DFT results

Within PBEsol, CrAu2Ni (#119) is found to have a mean density of states in a window of roughly ±0.4 eV centred on EF of 0.896 states/eV per atom and a largest on-site spin moment of 3.145 μB.

BaSrPd2Rh4In8 (#10) was studied in vdW-DF, where its mean density of states in a window of roughly ±0.4 eV centred on EF equals 0.514 states/eV per atom.

Within r2SCAN, palladium chloride (#205) is found to have a mean density of states in a window of roughly ±0.4 eV centred on EF of 0.662 states/eV per atom.

Within BEEF-vdW, Mg2FeTaN4 (#10) (remark: not the ground state) is found to have a mean density of states in a window of roughly ±0.4 eV centred on EF of 0.414 states/eV per atom and a largest on-site spin moment of 0.941 μB.

Within PBEsol, Sb5GaP5As (#25) is found to have a mean density of states in a window of roughly ±0.4 eV centred on EF of 0.384 states/eV per atom.

Within BEEF-vdW, Mn3Co4Ge (#65) is found to have a mean density of states in a window of roughly ±0.4 eV centred on EF of 0.636 states/eV per atom, a spin polarisation in the vicinity of the Fermi level of 68.90 % and a largest on-site spin moment of 3.032 μB.

NiGe4 (#152) (+1% biaxial strain in the (0001) plane) was studied in WC, where its mean density of states in a window of roughly ±0.4 eV centred on EF equals 0.381 states/eV per atom.

PtFe15 (#221) (+1% uniaxial strain along [001], other dimensions held) was studied in r2SCAN, where its mean density of states in a window of roughly ±0.4 eV centred on EF equals 0.612 states/eV per atom, its spin polarisation in the vicinity of the Fermi level equals -46.47 % and its largest on-site spin moment equals 2.718 μB.

Ti4S6TeSe (#1) (on the lattice of Mo4S6TeSe) was studied in rev-vdW-DF2, where its mean density of states in a window of roughly ±0.4 eV centred on EF equals 0.569 states/eV per atom.

La3Pd4Cu4 (Immm) (+1% uniaxial strain along [100]) was studied in r2SCAN, where its mean density of states in a window of roughly ±0.4 eV centred on EF equals 0.425 states/eV per atom, its elastic strain energy equals 0.550 meV per atom and its tension-positive uniaxial stress equals 0.876 GPa.

Within LDA, CoNiCl6 (#162) (remark: doubtful: the average over energy may be far from the value at the Fermi level itself, and can even change the other way) is found to have a mean density of states in a window of roughly ±0.4 eV centred on EF of 0.654 states/eV per atom.

CoPt4Ge3 (#139) was studied in SOGGA, where its mean density of states in a window of roughly ±0.4 eV centred on EF equals 0.665 states/eV per atom and its largest on-site spin moment equals 1.470 μB.

Within rev-vdW-DF2, Nb4VB6 (#65) is found to have a mean density of states in a window of roughly ±0.4 eV centred on EF of 0.344 states/eV per atom.

Within LDA, Pt4S3Se3Te2 (#8) (+5.4% shear strain between [100] and [010]) is found to have a mean density of states in a window of roughly ±0.4 eV centred on EF of 0.335 states/eV per atom.

Ti2P (#62) was studied in LDA, where its mean density of states in a window of roughly ±0.4 eV centred on EF equals 0.828 states/eV per atom.

Within LDA, platinum ditelluride (#62) is found to have a mean density of states in a window of roughly ±0.4 eV centred on EF of 0.411 states/eV per atom.

Within PBEsol, Ti2Co4CuNi (P4/mmm) (at 10 GPa) is found to have a mean density of states in a window of roughly ±0.4 eV centred on EF of 0.882 states/eV per atom, a spin polarisation in the vicinity of the Fermi level of -36.06 % and a largest on-site spin moment of 0.691 μB.

Within optB86b-vdW, NbV7B8 (C2) (+3% biaxial strain in the (001) plane) is found to have a mean density of states in a window of roughly ±0.4 eV centred on EF of 0.399 states/eV per atom.

LaEu2Al6Ge6 (#162) was studied in PBEsol, where its mean density of states in a window of roughly ±0.4 eV centred on EF equals 0.981 states/eV per atom, its spin polarisation in the vicinity of the Fermi level equals 78.99 % and its largest on-site spin moment equals 6.527 μB.

Within r2SCAN-L, Co5Al6 (Immm) (+1.6% uniaxial strain along [100]) is found to have a mean density of states in a window of roughly ±0.4 eV centred on EF of 0.437 states/eV per atom.

Fe14AlSn (#65) was studied in r2SCAN, where its mean density of states in a window of roughly ±0.4 eV centred on EF equals 0.640 states/eV per atom, its spin polarisation in the vicinity of the Fermi level equals -46.31 % and its largest on-site spin moment equals 2.908 μB.

LaRh2Si2 (I4/mmm) (on the lattice of URh2Si2) was studied in r2SCAN, where its mean density of states in a window of roughly ±0.4 eV centred on EF equals 0.482 states/eV per atom and its maximum zone-centre phonon frequency ω_max of the modelled cell equals 406.1 cm^-1.

In2SnGeGa2Se6 (#38) (+1.5% biaxial strain in the (001) plane) was studied in HSE12s, where its mean density of states in a window of roughly ±0.4 eV centred on EF equals 0.341 states/eV per atom.

Within PBEsol, Ta4CdC3 (#194) is found to have a mean density of states in a window of roughly ±0.4 eV centred on EF of 0.291 states/eV per atom.

Sn4SSe6Te (#156) (+4.5% uniaxial strain along [11-20], other dimensions held) was studied in r2SCAN+D3(BJ), where its mean density of states in a window of roughly ±0.4 eV centred on EF equals 0.125 states/eV per atom, its elastic strain energy equals 14.58 meV per atom and its tension-positive uniaxial stress equals 3.779 GPa.

Within BEEF-vdW, BaSrMg5Ag5 (Pmmm) is found to have a mean density of states in a window of roughly ±0.4 eV centred on EF of 0.518 states/eV per atom.

Ag2CuAu9 (#12) (+1.5% biaxial strain in the (100) plane) was studied in PBEsol, where its mean density of states in a window of roughly ±0.4 eV centred on EF equals 0.267 states/eV per atom, its elastic strain energy equals 4.398 meV per atom and its direction-averaged in-plane stress σip (positive for tension) equals 2.751 GPa.

Within vdW-DF-C09, Ti2TaNbCo4Al4 (#8) is found to have a mean density of states in a window of roughly ±0.4 eV centred on EF of 0.687 states/eV per atom.

Within r2SCAN, BaZn2 (#74) is found to have a mean density of states in a window of roughly ±0.4 eV centred on EF of 0.636 states/eV per atom, a G_VRH of 7.91 GPa, an E_VRH of 21.87 GPa, a Poisson's ratio (Hill) of 0.383, a longitudinal sound velocity vl (polycrystalline) of 2.690 km s⁻¹ and a vt (polycrystal) of 1.171 km s⁻¹.

Ba3ScMn2O9 (#164) was studied in PBEsol, where its mean density of states in a window of roughly ±0.4 eV centred on EF equals 0.524 states/eV per atom and its largest on-site spin moment equals 2.189 μB.

HfNb3Si2C6 (P3m1) (on the lattice of HfTi3Si2C6) was studied in PBEsol, where its mean density of states in a window of roughly ±0.4 eV centred on EF equals 0.378 states/eV per atom.

NbMoW2Ru4Co8 (#107) was studied in PBEsol, where its mean density of states in a window of roughly ±0.4 eV centred on EF equals 0.895 states/eV per atom.